Simulation summary

formula, space group, theory, result
MgSiY, "Pnma, #62", r2SCAN, "electrons per atom (filled shells, Y 4d) 2.3; band centre from the Fermi level (filled shells, Y 4d) -2.04 eV; electrons per atom (filled shells, Si 3p) 3.7; band centre from the Fermi level (filled shells, Si 3p) -2.56 eV"
HfIn5Zr6, "P2/m, #10", r2SCAN, "electrons per atom (filled shells, In 5p) 2.3; band centre from the Fermi level (filled shells, In 5p) -2.53 eV"
Al2LaScZn2, "P-3m1, #164", r2SCAN, "electrons per atom (filled shells, La 5d) 2.4; band centre from the Fermi level (filled shells, La 5d) -1.56 eV; electrons per atom (filled shells, La 4f) 0.1; band centre from the Fermi level (filled shells, La 4f) -1.39 eV; electrons per atom (filled shells, Sc 3d) 2.0; band centre from the Fermi level (filled shells, Sc 3d) -1.82 eV"
C30H30O6S2, C2, r2SCAN+rVV10, "electrons per atom (filled shells, S 3p) 2.8; band centre from the valence band top (filled shells, S 3p) -4.94 eV"